Calculated properties

rev-vdW-DF2 run on Al(CH3)3* + TiI4* -> Al(CH3)3I* + TiI3* on γ-TiAl(110) with Al termination (remark: the saddle is only one stage's, and another may be higher; DFT didn't follow the whole path) finished: transition-state Ti–I bond length for the bond being broken = 4.52 Å, transition-state Al–I distance for the bond being formed = 2.98 Å, magnitude of the imaginary frequency at the transition state in the rigid-slab approximation = 15 1/cm, Bader charge on the adsorbate in the transition state (net) = -1.43 e